Calculated properties

Task: estimate the r2SCAN with HSE06 band edges result for As on Al's site in Ga3AlP4 in P-43m (an ordered alloy).
Answer: transition level above valence band (+2/+1) 0.82 eV, transition level below conduction band (+2/+1) 1.47 eV, transition level above valence band (+1/0) 1.31 eV and transition level below conduction band (+1/0) 0.98 eV

Q: What does r2SCAN meta-GGA give for a Ga atom (bonded to 5 O; 2.65 Å from the defect) at an O vacancy holding one H (charge -1; as H on metal; the missing O was bonded to 3 In; nearest metals In at 2.1 Å, In at 2.6 Å, In at 2.6 Å, Ga at 2.6 Å and Ga at 3.1 Å) in amorphous In-Ga-Zn-O (In:Ga:Zn = 2:1:3) (remark: not checked against measurements; a learned potential made the glass; the structure isn't a minimum in HSE06; it may ionize in a larger cell; metals trap two of the electrons, and in HSE06 such forms are almost never as stable as charge +1; without the cell's charged background, about 0.2 eV higher per unit of positive charge; with the core hole its sign may differ)?
A: The initial-state Ga 1s binding-energy shift (relative to its element's mean in the defect-free film) is -0.24 eV and the initial-state Ga 1s binding-energy shift (relative to the same atom without the defect) is -0.04 eV.

Task: estimate the PBEsol on r2SCAN geometries result for the recoil ejection of SiH2 from the surface of HCl-modified H-Si(110) (originally one H on each top Si, 0.8 HCl/nm² added) (kick along the outward normal to the group SiH2 as a whole, which has 2 Si-Si bonds to the surface and whose Si lies 1.36 Å below the highest atom, 1.25 nm² cell at 0 K) (remark: the same calculation in r2SCAN missed its lab check on differences between elements' cohesive energies).
Answer: frozen-atom removal energy (to take neutral SiH2 far away with every atom frozen) 5.30 eV

Task: estimate the LAK on r2SCAN geometries result for InGaZnO4 (space group R3m) doped with 1.4×10²¹ cm⁻³ Ta on 11.1% of the Zn sites (crystal with Ga and Zn in separate layers, periodic array of neutral dopants, at the undoped r2SCAN lattice, site symmetry m, no spin-orbit coupling) (remark: the same calculation in HSE06 missed its lab check; another form is close in energy, and other methods may prefer it).
Answer: rise of the absorption edge (undoped host with as many electrons in rigid bands) 1.854 eV, optical effective mass (undoped host with as many electrons in rigid bands) 0.627 m_e and unscreened plasma energy (undoped host with as many electrons in rigid bands) 2.45 eV